Calculated properties

monoclinic Al2Ga2TeSSe4 in Pm, monoclinic; HSE06+D3(BJ); mh* (harmonic average over directions) 0.535 mₑ; isotropic shear modulus μ (Hill approximation) 26.11 GPa; Young's modulus E in the Hill approximation 66.06 GPa; highest Γ-point phonon frequency of the simulation cell 403.6 cm⁻¹; mixing energy relative to AlGaSSe2 and AlGaTeSe2 in the R3m structure 13.26 meV atom⁻¹; Poisson's ratio νH in the Hill approximation 0.265
tetragonal RbLiWO4 in I-4, tetragonal; vdW-DF3-opt2 (remark: doubtful); mh* (harmonic average over directions) 4.484 mₑ
Cs2Mg2SbBi in P4mm; optPBE-vdW; mh* (harmonic average over directions) 0.477 mₑ
orthorhombic Ba3MgO4 in Pmmm, orthorhombic; r2SCAN meta-GGA (remark: doubtful); mh* (harmonic average over directions) 0.859 mₑ